DFT results

trigonal VTiZrN3 in P3m1 | DFT-PBEsol | volume per atom: 9.9 Å^3/atom
trigonal Pb2CaS3 in P-3m1 | DFT-r2SCAN | directional harmonic mean hole mass ⟨1/mh*⟩⁻¹: 0.269 m0 | modulus of rigidity (Hill average): 34.01 GPa | VRH Young's modulus: 85.59 GPa | elastic stiffness coefficient c11: 99.65 GPa | elastic stiffness coefficient c12: 31.79 GPa